| formula | space group | functional | result |
|---|---|---|---|
| Au2 Bi1 Y2 | P4/mbm, #127 | r2SCAN+rVV10 | cell volume per atom 24.1 Å^3/atom |
| Au3 Sb2 Sn2 | C2/m, #12 | r2SCAN+rVV10 | unscreened Drude plasma energy 5.95 eV; unscreened plasma energy (minimum over polarisation directions) 4.81 eV; lowest plasmon energy 12.75 eV; plasmonic FOM (−Re ε/Im ε) at 633 nm 0.56; solar absorptance of an opaque sample 27 %; T_lum (film thickness 10 nm) 16 % |
| BaCo4Sn6 | I-42m | DFT (r2SCAN) | mean Bader effective charge QB of Ba 1.09 e; mean Bader effective charge QB of Co -0.36 e; mean Bader effective charge QB of Sn 0.06 e |
| Cs3 F7 Pu1 | Cm, #8 | DFT (r2SCAN) | ΔE to next VB (same spin) 0.10 eV; magnitude of the VBM offset between spin channels 2.01 eV |
| PdAuAl4 | P4/mmm | DFT (r2SCAN) | D(EF) with spin-orbit interaction 0.35 per eV per atom |
| Ba1 F6 Ru1 | R-3m, #166 | DFT (r2SCAN) | largest sphere-integrated spin magnetic moment 1.18 Bohr magnetons |
| NaBNH5 (NaAB) | Pbca, #61 | r2SCAN+rVV10 | calculated min. direct gap 4.70 eV |
| Ag1 Cu2 S4 Sb1 | I-42m, #121 | DFT (r2SCAN) | volume-normalised absorption cross-section of a small spherical particle in water over 400–700 nm 8.4 μm²/μm³; volume-normalised absorption cross-section of a small spherical particle in water over 700–1350 nm 6.5 μm²/μm³ |
| K1 Lu5 Se8 | C2/m, #12 | r2SCAN+rVV10 | average electron effective mass 0.49 m_0 |
| Mo4 V1 W4 | Fmmm, #69 | DFT (r2SCAN) | avg. Bader vol. (V) 10.3 Å3; avg. Bader vol. (W) 16.9 Å3; avg. Bader vol. (Mo) 15.3 Å3 |
| Ba2 Mn3 O8 Y1 | P4/mmm, #123 | r2SCAN+U | total magnetic moment per atom 0.00 μB/atom |
| Cd1 Cl8 In6 | R-3, #148 | hybrid DFT (HSE06) | calculated min. direct gap 3.21 eV; calculated band gap with SOC 3.16 eV |
| C14H12Fe2N2O6 | P2_1/c, #14 | r2SCAN+rVV10 | mean Bader effective charge QB of N -0.88 e; mean Bader effective charge QB of H 0.05 e; mean Bader effective charge QB of Fe 0.92 e; mean Bader effective charge QB of C 0.47 e; mean Bader effective charge QB of O -1.21 e |
| κ-Co3AlC | Pm-3m, #221 | DFT (r2SCAN) | real part of the dielectric function at 633 nm 0.84; ε2 at 633 nm 24 |
| H2 La1 Pt1 Sn1 | P6_3/mmc, #194 | DFT (r2SCAN) | lanthanum 5d occupation number per atom 2.0; DOS-weighted average of E − EF over occupied La 5d states -3.03 eV; lanthanum 4f occupation number per atom 0.2; DOS-weighted average of E − EF over occupied La 4f states -1.90 eV; platinum 5d occupation number per atom 8.9; DOS-weighted average of E − EF over occupied Pt 5d states -3.94 eV |
| BiCl3 (bismuth(III) chloride) | Pnma, #62 | r2SCAN+rVV10 | mh* (∥ c) 1.8 m_0; hole effective mass along [010] 1.8 m_0; hole effective mass along a 3.4 m_0 |
| Ca3 Mg1 Zn1 | Cmcm, #63 | DFT (r2SCAN) | unscreened Drude plasma energy 4.47 eV; unscreened plasma energy (minimum over polarisation directions) 4.09 eV; lowest plasmon energy 10.20 eV; plasmonic FOM (−Re ε/Im ε) at 633 nm 1.8; solar absorptance of an opaque sample 30 %; T_lum (film thickness 10 nm) 60 % |
| Co1 Mg2 Sc1 | P4mm, #99 | DFT (r2SCAN) | Drude plasma frequency 4.16 eV; vF,rms 5.52 ×10⁵ m/s; ρλ 17.5 ×10⁻¹⁶ Ω m²; lowest plasma frequency ωp 3.77 eV; largest principal value of ωp 4.34 eV; product of bulk resistivity and mean free path (ρ0λ) along the optimal axis 15.9 ×10⁻¹⁶ Ω m² |
| Co2 Ga3 Ir1 Zr3 | P-62m, #189 | DFT (r2SCAN) | resistivity–mean free path product along the worst axis 26.1 ×10⁻¹⁶ Ω m² |
| Au1 Nb1 | Cmme, #67 | DFT (r2SCAN) | Drude plasma frequency 6.17 eV; vF,rms 6.32 ×10⁵ m/s; ρλ 8.88 ×10⁻¹⁶ Ω m²; lowest plasma frequency ωp 5.09 eV; largest principal value of ωp 6.92 eV; product of bulk resistivity and mean free path (ρ0λ) along the optimal axis 6.45 ×10⁻¹⁶ Ω m² |
| I4 Rb3 Tl1 | I4/mmm, #139 | r2SCAN+rVV10 | valence-band separation Ev1 − Ev2 0.70 eV |
| La1 Ni4 Sn2 | I4/mcm, #140 | DFT (r2SCAN) | tin 5s occupation number per atom 1.4; DOS-weighted average of E − EF over occupied Sn 5s states -8.22 eV; tin 5p occupation number per atom 3.0; DOS-weighted average of E − EF over occupied Sn 5p states -3.49 eV |
| As1 Be1 Cs1 | C2/m, #12 | r2SCAN+rVV10 | main component Vzz of the EFG tensor at Cs 6.46 ×10²¹ V/m²; ηQ(Cs) 0.04; Cs NQCC (absolute value) 0.536 MHz; maximum cesium nuclear quadrupole resonance (NQR) frequency 0.115 MHz; main component Vzz of the EFG tensor at Be 0.84 ×10²¹ V/m²; ηQ(Be) 0.20 |
| Fe1 Nb1 Rb1 Te3 | P2_1/m, #11 | r2SCAN+rVV10 | current spin polarisation P 90 % |